The (112̄0) face of BaIr (R3̄m) (thickness t = 6.5 Å) was studied in DFT (r2SCAN), where its net magnetic moment μ equals 0.2 μB per atom. Within DFT (r2SCAN), the (112̄0) face of CaHg₂ (P6/mmm) (thickness t = 4.9 Å) is found to have a vacuum work function of 3.4 eV. An ultrathin sheet of CdPSe₂S (C2/m) (1-layer slab) was studied in TM, where its IP equals 5.8 eV. Within DFT-PBEsol, InTeS (P2₁/c) is found to have a Hill shear modulus of 14.85 GPa, an E_VRH of 39.24 GPa, a Poisson's ratio from the Hill-averaged bulk and shear moduli of 0.321, a polycrystalline longitudinal elastic wave velocity vl of 3.172 km s⁻¹, a transverse sound velocity vt of the polycrystalline aggregate of 1.627 km s⁻¹ and a Debye temperature (elastic) of 180.7 K.